According to r²SCAN+U, FeF₄ in #43 has an E_form of -2.07 eV per atom.
At the r²SCAN level, NiZnSi in F-43m shows an E_form of -0.21 eV per atom.
At the r²SCAN level, Mo₂AlRbO₈ in #164 shows an E_form of -2.44 eV per atom.
According to r²SCAN+rVV10, HfSe2S3 in Cmcm has an E_form of -0.70 eV per atom.
At the r²SCAN level, RuOF3 in Cc shows an E_form of -1.59 eV per atom.
According to r²SCAN+rVV10, In₂SrTe₂Br₂ in #156 has an E_form of -1.25 eV per atom.
According to GGA-PBE, MnBe2 in P63/mmc has an E_form of -0.25 eV per atom.
At the r²SCAN+U level, CoSbO₄ in #109 (without spin polarization) shows an E_form of -1.44 eV per atom.
According to r²SCAN, GaCoMnV in #216 has an E_form of -0.19 eV per atom.
According to GGA-PBE, BiAuCa₂ in #63 has an E_form of -0.78 eV per atom.
At the r²SCAN level, CdGeO₃ in #76 shows an E_form of -1.55 eV per atom.
According to r²SCAN+rVV10, Ta₇Ti₄C₇F₂ in #156 has an E_form of -1.22 eV per atom.
At the r²SCAN level, VCa₄O₅ in #166 shows an E_form of -3.00 eV per atom.
According to r²SCAN, Cu2PdCl6 in P-31m has an E_form of -0.64 eV per atom.
At the HSE level, Pr₂CaS₄ in #122 shows an E_form of -2.30 eV per atom.
According to r²SCAN, YbLa₂O₄I in #123 has an E_form of -3.28 eV per atom.
At the r²SCAN level, NbAgF₆ in #148 shows an E_form of -2.85 eV per atom.
According to r²SCAN, SbSI in #216 has an E_form of -0.33 eV per atom. As measured, SbSI (phase not stated) has a formation enthalpy of -25.4 kcal/mol, or -0.367 eV/atom (vapour pressure measurement).
At the r²SCAN+rVV10 level, Er₂CaSe₄ in #10 shows an E_form of -2.21 eV per atom.
According to GGA-PBE, YBO3 in Pnma has an E_form of -3.05 eV per atom.
According to r²SCAN+rVV10, Sr₂PI in #166 has an E_form of -1.68 eV per atom.
According to GGA-PBE, HfAlLaO₅ in #15 has an E_form of -3.33 eV per atom.
At the GGA-PBE level, TaTlSe₃ in #186 shows an E_form of -0.61 eV per atom.
According to r²SCAN+rVV10, Al(SeO₃)Br·6H₂O in #146 has an E_form of -1.22 eV per atom.
At the r²SCAN+rVV10 level, HfNa₂Cl₆ in #14 shows an E_form of -2.20 eV per atom. Experimentally, HfNa2Cl6 (phase not stated) has a formation enthalpy of -1857 kJ/mol (298 K).
According to HSE, HgCsOF in #11 has an E_form of -1.42 eV per atom.
At the r²SCAN level, ZnCu₂Li₆O₆ in #12 shows an E_form of -1.63 eV per atom.
According to r²SCAN, NiYSi₂ in #63 has an E_form of -0.87 eV per atom.
At the r²SCAN+rVV10 level, PbCsCl₃ in #140 shows an E_form of -1.82 eV per atom.
According to r²SCAN, Na3Au5Ga7 in C2 (no spin) has an E_form of -0.29 eV per atom.
At the GGA-PBE level, Ga₂Zr in #65 shows an E_form of -0.57 eV per atom.
At the r²SCAN level, FeWB in #189 shows an E_form of -0.29 eV per atom.